First-principles data

Calculations on KNaAl₂Po₃Te (No. 5) with PET-MAD-S 1.6 (machine-learned potential) yield a volume of 33.0 Å³/atom.
Calculations on ordered Ga₀.₂Al₀.₈P₀.₄As₀.₆ (No. 119) with PET-OMat-S (machine-learned potential) (remark: without LO-TO splitting) yield a highest zone-center phonon of 424 cm-1.
With MACE-MPA-0 (machine-learned potential), we obtain for ordered In₂Si₀.₅Ge₁.₅O₇ (No. 166) (remark: doubtful: the cell and its end members may not have kept one structure) an energy of mixing from In2Si2O7 and In2Ge2O7 in the Fd-3m structure of -1.192 meV/atom.
Calculations on NiRhAl₂ (No. 156) (on the lattice of NiCuAl2) with GGA-PBEsol yield a resistivity times mean free path, ρλ (in the basal plane) of 7.362 10⁻¹⁶ Ω m² and a resistivity times mean free path, ρλ (along c) of 17.18 10⁻¹⁶ Ω m².
With MACE-MPA-0 (machine-learned potential), we obtain for Co2Al2SnSi (Imma) (remark: without LO-TO splitting) a highest zone-center phonon of 370 cm-1.
With r²SCAN, we obtain for Ga₃B₄P₇ (No. 119) (at 6 GPa) (remark: without LO-TO splitting) a highest zone-center phonon of 748 cm-1.
Calculations on Na₂HPS₄ (No. 1) with HSE yield a computed smallest direct gap of 3.571 eV.
Calculations on K₄SnPbSe₂Te₂ (No. 6) with r²SCAN yield a lattice constant a of 9.302 Å, a lattice constant b of 4.525 Å, a lattice constant c of 9.855 Å, a density of 3.675 g/cm³, a mean distance to the nearest neighbour of 2.967 Å and a β of the conventional cell of 102.7 °.